Task: estimate the r2SCAN molecular dynamics result for the recoil ejection of HfF from the surface of hydroxylated monoclinic HfO2(001), with 7.6 bridging OH per nm², then modified (OH replaced by F: 5.7 per nm²) (kick along the outward normal to the group HfF as a whole with ligands that it shared with its neighbours, which has 4 Hf-O, 1 Hf-F and 1 F-Hf bonds to the surface and whose Hf lies 1.16 Å below the highest atom, 1.06 nm² cell at 0 K) (remark: not checked against measurements; may be off, as the trajectory didn't conserve energy well).
Answer: kinetic energy left in the outward centre-of-mass motion of HfF2O once free of the surface, estimated for a recoil of 16.4 eV 0.36 eV